At the r2SCAN+rVV10 level, Rb2OsBrCl6 (P-1) shows an electron effective mass at 9° from [1−10] of 7.0 m₀ and an effective mass of electrons at an angle of 13° to the normal of the ab plane of 31 m₀.

According to r2SCAN+rVV10, Bi3S4 (R-3m) has a mean ε2 over 800–2500 nm (interband only, no Drude term) of 15.

At the r2SCAN+rVV10 level, Rb2YbMgBi2 (P-4m2) shows a magnitude of CQ(Mg) of 3.62 MHz, a max. NQR freq. (Mg) of 1.09 MHz, a Bi-site Vzz of -41.1 ×10²¹ V/m², an EFG asymmetry parameter η at the Bi site of 0.60, a magnitude of CQ(Bi) of 419 MHz and a max. NQR freq. (Bi) of 67.8 MHz.

At the r2SCAN level, TmNiP (P63/mmc) shows a B0 of 139 GPa.

At the r2SCAN level, Ni4RhGa (P-1) shows a calculated band-gap energy of 0.0 eV.

At the r2SCAN level, ScNi4Cd (F-43m) shows an enthalpy of formation of -0.3 eV atom⁻¹.

At the r2SCAN level, LaNi3Si2 (P63/mmc) shows a σ_abs/V for a small spherical nanoparticle in water at λ = 400–700 nm of 21 μm²/μm³ and a σ_abs/V for a small spherical nanoparticle in water at λ = 700–1350 nm of 7.2 μm²/μm³.

At the r2SCAN level, La4Mg5Sn6 (Cmc21) shows an enthalpy of formation of -0.7 eV atom⁻¹.

At the r2SCAN+rVV10 shifted to the HSE06 gap level, K2U3SnS8 (R3m) shows a n∞ of 2.36, an ε∞ of 5.58, an index of refraction at 589 nm of 2.91, a birefringence in the long-wavelength limit of 0.463, a birefringence (λ = 589 nm) of 1.108 and a direct optical absorption onset E_onset at 1 μm⁻¹ of 2.33 eV.

According to r2SCAN + SOC, MoH5C9O3F3 (P1) has a spin splitting of the valence band of 1 meV and a conduction-band spin splitting of 1 meV.

According to r2SCAN, Nb6WMo5 (Immm) has a B0 of 229 GPa.

At the r2SCAN level, BaPtSi (P213) shows a Ba 5d contribution to N(EF) in states per eV per Ba atom of 0.20, a Pt 5d contribution to N(EF) in states per eV per Pt atom of 0.10 and a Si 3p contribution to N(EF) in states per eV per Si atom of 0.24.